Calculated properties

Formula; Case; Theory; Remark; Transition level above valence band of amorphous La2O3 (+1/-1) [eV]
H interstitial near the amorphous La2O3/amorphous SiO2 interface; 4.2 Å deep in the amorphous SiO2 measured from interface #1, number of bonds: 1 to O for charge +1 e, 1 to Si for charge -1 e; TASK; "one site in one model; not converged with the cell's size; its depth differs with its charge; the same calculation in HSE06 missed its lab check"; 2.63